First-principles data

## HfTaSnS6 in P3m1
HSE06+D3(BJ) results
DOS within ~0.4 eV of EF: 0.183 states/eV per atom

## SrRhO6I in P312, (11-20) surface, 10.4 Å film
HSE results
surface energy per unit area: 1.3 J/m^2

## rhombohedral YScAl2N4 in R3m, rhombohedral, Pb at the Y position (Pb_Y), 1 out of 4
r²SCAN results
energy of substitution: 6.2 eV

## La5Zn2Te in I4/mcm, neutral Zn-on-Te antisite, 32-atom cell, from the pure elements
HSE results
remark: doubtful: it includes the strain energy of another functional's geometry
ΔEf: 2.9 eV

## YTi2S4I in P4/mmm
GGA-PBEsol results
average volume per atom: 25 Å³ per atom

## Ge3Si7C2 in P3m1, Sb substituting for Ge (next to 1 Ge and 3 Si), 1 in 12
r²SCAN results
energy of substitution: 1.2 eV

## monoclinic AgSnSiGeTe4 in P2/m, monoclinic
r²SCAN results
DOS within ~0.4 eV of EF: 0.377 states/eV per atom
alloy formation enthalpy from the P2/m parent compounds AgSnGe2Te4 and AgSnSi2Te4: 0.977 meV per atom

## PtAl4Ge, thin (101)-oriented layer, around 14 Å in thickness, indices relative to the ordered structure's axes, outermost Al exchanged for In
HSE results
workfunction: 4.1 eV